Simulation summary

formula & system & method & remark & initial-state O 1s binding-energy shift (relative to its element's mean in the defect-free film) [eV] & initial-state O 1s binding-energy shift (relative to the same atom without the defect) [eV] \\
\hline
amorphous ternary oxide containing gallium and zinc in a mole ratio of 5 to 1 & O atom (bonded to 3 Ga; 3.81 Å from the defect) at interstitial H (charge -1; as H on metal; nearest metals Ga at 1.7 Å, Ga at 1.9 Å, Ga at 2.7 Å, Ga at 3.3 Å and Ga at 3.4 Å) & r2SCAN & not checked against measurements; a learned potential made the glass; usually not the lowest form at this charge; without the cell's charged background, about 0.2 eV higher per unit of positive charge; with the core hole its sign may differ & 0.01 & -0.05 \\
amorphous multicomponent oxide with In, Ga and Zn cations in a mole ratio of 1:4:1 & O atom (bonded to 1 In, 1 Ga and 1 Zn; 2.70 Å from the defect) at interstitial H (charge -1; as H on metal; nearest metals Zn at 1.8 Å, In at 1.9 Å, Ga at 2.9 Å, Zn at 2.9 Å and In at 3.1 Å) & r2SCAN & not checked against measurements; a learned potential made the glass; usually not the lowest form at this charge; without the cell's charged background, about 0.2 eV higher per unit of positive charge; with the core hole its sign may differ & -0.28 & -0.26 \\
amorphous ternary oxide containing gallium and zinc in a mole ratio of 2 to 1 & O atom (bonded to 1 Ga and 2 Zn; to 2 Ga and 2 Zn without the defect; 2.16 Å from the defect) at interstitial H (charge +1; as a hydroxyl; nearest metals Ga at 2.5 Å, Zn at 2.6 Å, Ga at 3.2 Å, Zn at 3.3 Å and Ga at 3.3 Å) & r2SCAN & not checked against measurements; a learned potential made the glass; includes a lasting rearrangement of the glass; without the cell's charged background, about 0.2 eV higher per unit of positive charge; with the core hole its sign may differ & 0.04 & -0.97 \\
a-InGaZnO$_4$ obtained at a quenching rate of 3 K ps⁻¹ & O atom (neighbours Ga at 1.77 Å (which has 3 O), Zn at 1.96 Å (4 O), In at 2.19 Å (5 O); 3.48 Å from the defect) at an O vacancy (charge +2; the missing O was bonded to 1 Ga and 2 Zn; nearest metals Zn at 2.2 Å, Ga at 2.7 Å, Zn at 2.8 Å, Zn at 3.0 Å and Ga at 3.5 Å) & r2SCAN & not checked against measurements; a learned potential made the glass; includes a lasting rearrangement of the glass; without the cell's charged background, about 0.2 eV higher per unit of positive charge; with the core hole its sign may differ & 0.65 & 1.10 \\
amorphous In-Zn oxide (In:Zn = 2:1) & O atom (bonded to 2 In and 2 Zn; 2.81 Å from the defect) at two interstitial H from a split H2 (charge 0; as one H on metal and a hydroxyl; the metals nearest to either H are Zn at 1.7 Å, In at 2.1 Å, In at 2.6 Å, In at 2.8 Å and In at 2.9 Å) & r2SCAN & not checked against measurements; a learned potential made the glass; with the core hole its sign may differ & -0.04 & -0.08 \\
amorphous ternary oxide containing indium and zinc in a mole ratio of 1 to 2 & O atom (bonded to 2 In and 2 Zn; 3.13 Å from the defect) at interstitial H (charge -1; as H on metal; nearest metals Zn at 1.6 Å, Zn at 1.7 Å, In at 2.8 Å, Zn at 2.8 Å and Zn at 3.3 Å) & r2SCAN & not checked against measurements; a learned potential made the glass; usually not the lowest form at this charge; without the cell's charged background, about 0.2 eV higher per unit of positive charge; with the core hole its sign may differ & 0.33 & -0.06 \\
amorphous multicomponent oxide with In, Ga and Zn cations in a mole ratio of 1:3:2 & O atom (bonded to 1 In, 1 Ga and 1 Zn; 2.86 Å from the defect) at an O vacancy (charge 0; the missing O was bonded to 2 Ga and 1 Zn; nearest metals Ga at 1.5 Å, Ga at 1.6 Å, Zn at 1.9 Å, Ga at 3.5 Å and Zn at 3.5 Å) & r2SCAN & not checked against measurements; a learned potential made the glass; with the core hole its sign may differ & -0.04 & -0.14 \\
amorphous In-Ga oxide (In:Ga = 1:2) & O atom (bonded to 3 In and 1 Ga; to 2 In and 1 Ga without the defect; 2.83 Å from the defect) at interstitial H (charge -1; as H on metal; nearest metals In at 1.8 Å, In at 1.9 Å, Ga at 2.6 Å, Ga at 3.0 Å and Ga at 3.1 Å) & r2SCAN & not checked against measurements; a learned potential made the glass; usually not the lowest form at this charge; includes a lasting rearrangement of the glass; without the cell's charged background, about 0.2 eV higher per unit of positive charge; with the core hole its sign may differ & -0.01 & -0.04 \\
amorphous Ga$_2$O$_3$ & O atom (bonded to 3 Ga; 3.26 Å from the defect) at an O vacancy with one H 2.6 Å away (charge -1; as H on metal; the missing O was bonded to 4 Ga; the metals nearest to the vacant site are Ga at 1.5 Å, Ga at 1.8 Å, Ga at 2.3 Å, Ga at 2.3 Å and Ga at 3.3 Å) & r2SCAN & not checked against measurements; a learned potential made the glass; metals trap two of the electrons; without the cell's charged background, about 0.2 eV higher per unit of positive charge; with the core hole its sign may differ & -0.02 & -0.16 \\
amorphous In-Ga-Zn oxide (In:Ga:Zn = 3:1:1) & O atom (bonded to 3 In; to 4 In without the defect; 3.62 Å from the defect) at an O vacancy holding two H (charge 0; as two H on metals; the missing O was bonded to 2 In and 1 Ga; nearest metals In at 1.8 Å, Ga at 2.0 Å, In at 2.9 Å, Zn at 3.1 Å and In at 3.3 Å) & r2SCAN & not checked against measurements; a learned potential made the glass; includes a lasting rearrangement of the glass; with the core hole its sign may differ & 0.12 & -0.28 \\
amorphous ternary oxide containing gallium and zinc in a mole ratio of 1 to 5 & O atom (bonded to 1 Ga and 2 Zn; 2.73 Å from the defect) at an O vacancy (charge 0; the missing O was bonded to 4 Zn; nearest metals Zn at 1.5 Å, Zn at 1.5 Å, Zn at 1.9 Å, Zn at 2.4 Å and Zn at 3.4 Å) & r2SCAN & not checked against measurements; a learned potential made the glass; with the core hole its sign may differ & -0.18 & 0.15 \\
amorphous multicomponent oxide with In, Ga and Zn cations in a mole ratio of 10:1:1 & O atom (bonded to 3 In; 3.37 Å from the defect) at an O vacancy holding one H (charge -1; as H on metal; the missing O was bonded to 2 In and 1 Ga; nearest metals In at 1.6 Å, In at 2.1 Å, Ga at 2.4 Å, Zn at 3.6 Å and In at 3.9 Å) & r2SCAN & not checked against measurements; a learned potential made the glass; it may ionize in a larger cell; metals trap two of the electrons, and in HSE06 such forms are almost never as stable as charge +1; without the cell's charged background, about 0.2 eV higher per unit of positive charge; with the core hole its sign may differ & -0.72 & -0.11 \\
amorphous In-Ga oxide (In:Ga = 2:1) & O atom (bonded to 2 In and 1 Ga; 2.76 Å from the defect) at an O vacancy holding one H (charge -1; as H on metal; the missing O was bonded to 1 In and 2 Ga; nearest metals In at 1.5 Å, Ga at 2.1 Å, Ga at 2.1 Å, In at 3.2 Å and Ga at 3.4 Å) & r2SCAN & not checked against measurements; a learned potential made the glass; the structure isn't a minimum in HSE06; it may ionize in a larger cell; metals trap two of the electrons, and in HSE06 such forms are almost never as stable as charge +1; without the cell's charged background, about 0.2 eV higher per unit of positive charge; with the core hole its sign may differ & -0.23 & -0.06 \\
amorphous ternary oxide containing indium and gallium in a mole ratio of 1 to 1 & O atom (bonded to 1 In and 2 Ga; 4.00 Å from the defect) at interstitial H (charge +1; as a hydroxyl; nearest metals Ga at 2.5 Å, In at 2.6 Å, Ga at 2.6 Å, Ga at 2.7 Å and In at 2.8 Å) & r2SCAN & not checked against measurements; a learned potential made the glass; includes a lasting rearrangement of the glass; without the cell's charged background, about 0.2 eV higher per unit of positive charge; with the core hole its sign may differ & 0.38 & 0.01 \\
amorphous ternary oxide containing indium and zinc in a mole ratio of 5 to 1 & O atom (bonded to 3 In and 1 Zn; to 3 In without the defect; 2.89 Å from the defect) at interstitial H (charge -1; as a hydroxyl; nearest metals In at 2.7 Å, In at 2.7 Å, In at 2.9 Å, In at 3.3 Å and In at 3.3 Å) & r2SCAN & not checked against measurements; a learned potential made the glass; metals trap two of the electrons, and in HSE06 such forms are almost never as stable as charge +1; includes a lasting rearrangement of the glass; without the cell's charged background, about 0.2 eV higher per unit of positive charge; with the core hole its sign may differ & 0.06 & 0.51 \\
amorphous In-Ga-Zn oxide (In:Ga:Zn = 2:3:1) & O atom (bonded to 2 In and 1 Ga; 3.58 Å from the defect) at interstitial H (charge +1; as a hydroxyl; nearest metals Zn at 2.3 Å, Zn at 2.4 Å, Ga at 2.4 Å, Ga at 2.5 Å and In at 3.0 Å) & r2SCAN & not checked against measurements; a learned potential made the glass; without the cell's charged background, about 0.2 eV higher per unit of positive charge; with the core hole its sign may differ & -0.17 & 0.14 \\
amorphous ternary oxide containing indium and gallium in a mole ratio of 1 to 5 & O atom (bonded to 1 In and 2 Ga; 2.40 Å from the defect) at an O vacancy (charge 0; the missing O was bonded to 3 Ga; nearest metals Ga at 1.5 Å, Ga at 1.5 Å, Ga at 3.4 Å, Ga at 3.7 Å and Ga at 3.7 Å) & r2SCAN & not checked against measurements; a learned potential made the glass; includes a lasting rearrangement of the glass; with the core hole its sign may differ & 0.16 & 0.21 \\
amorphous multicomponent oxide with In, Ga and Zn cations in a mole ratio of 1:1:4 & O atom (bonded to 2 Ga and 1 Zn; 2.80 Å from the defect) at an O vacancy holding one H (charge +1; as H on metal; the missing O was bonded to 2 Ga and 2 Zn; nearest metals Ga at 1.8 Å, Ga at 1.9 Å, Zn at 2.5 Å, Zn at 2.7 Å and Zn at 3.3 Å) & r2SCAN & not checked against measurements; a learned potential made the glass; includes a lasting rearrangement of the glass; without the cell's charged background, about 0.2 eV higher per unit of positive charge; with the core hole its sign may differ & 0.43 & 0.01 \\
amorphous In-Ga-Zn oxide (In:Ga:Zn = 2:1:3) & O atom (bonded to 2 In and 1 Zn; 3.53 Å from the defect) at an O vacancy holding two H (charge 0; as two H on metals; the missing O was bonded to 4 In; nearest metals In at 2.2 Å, In at 2.3 Å, In at 2.4 Å, In at 2.8 Å and Zn at 3.0 Å) & r2SCAN & not checked against measurements; a learned potential made the glass; with the core hole its sign may differ & -0.46 & 0.06 \\
amorphous In-Ga-Zn oxide (In:Ga:Zn = 1:1:2) & O atom (bonded to 2 Ga and 1 Zn; 3.48 Å from the defect) at interstitial H (charge -1; as a hydroxyl; nearest metals Ga at 2.3 Å, Zn at 2.4 Å, In at 3.0 Å, Ga at 3.1 Å and In at 3.1 Å) & r2SCAN & not checked against measurements; a learned potential made the glass; it may ionize in a larger cell; metals trap two of the electrons, and in HSE06 such forms are almost never as stable as charge +1; without the cell's charged background, about 0.2 eV higher per unit of positive charge; with the core hole its sign may differ & 0.21 & -0.13 \\
amorphous ternary oxide containing gallium and zinc in a mole ratio of 1 to 2 & O atom (bonded to 1 Ga and 3 Zn; 2.62 Å from the defect) at interstitial H (charge -1; as H on metal; nearest metals Zn at 1.6 Å, Zn at 2.0 Å, Zn at 2.7 Å, Zn at 2.9 Å and Zn at 3.0 Å) & r2SCAN & not checked against measurements; a learned potential made the glass; usually not the lowest form at this charge; includes a lasting rearrangement of the glass; without the cell's charged background, about 0.2 eV higher per unit of positive charge; with the core hole its sign may differ & 0.45 & -0.13 \\
amorphous multicomponent oxide with In, Ga and Zn cations in a mole ratio of 3:2:1 & O atom (bonded to 1 In and 2 Ga; 3.05 Å from the defect) at an O vacancy (charge +2; the missing O was bonded to 2 In, 1 Ga and 1 Zn; nearest metals In at 2.5 Å, Zn at 2.5 Å, In at 2.6 Å, Ga at 3.1 Å and Ga at 3.1 Å) & r2SCAN & not checked against measurements; a learned potential made the glass; without the cell's charged background, about 0.2 eV higher per unit of positive charge; with the core hole its sign may differ & -0.38 & -0.27 \\
amorphous In-Ga-Zn oxide (In:Ga:Zn = 5:1:3) & O atom (bonded to 2 In and 2 Zn; 3.68 Å from the defect) (the lower in shift of 2 such) at interstitial H (charge -1; as a hydroxyl; nearest metals Zn at 2.5 Å, Zn at 2.8 Å, In at 2.8 Å, In at 2.8 Å and Zn at 2.8 Å) & r2SCAN & not checked against measurements; a learned potential made the glass; it may ionize in a larger cell; metals trap two of the electrons, and in HSE06 such forms are almost never as stable as charge +1; includes a lasting rearrangement of the glass; without the cell's charged background, about 0.2 eV higher per unit of positive charge; with the core hole its sign may differ & -0.48 & 0.23 \\
amorphous multicomponent oxide with In, Ga and Zn cations in a mole ratio of 1:3:6 & O atom (bonded to 1 In and 3 Zn; 3.19 Å from the defect) at an O vacancy holding two H (charge +2; as one H on metal and a hydroxyl; the missing O was bonded to 2 Ga and 1 Zn; nearest metals Ga at 1.8 Å, Ga at 1.9 Å, Zn at 2.6 Å, Zn at 3.2 Å and Ga at 3.4 Å) & r2SCAN & not checked against measurements; a learned potential made the glass; without the cell's charged background, about 0.2 eV higher per unit of positive charge; with the core hole its sign may differ & 0.04 & 0.33 \\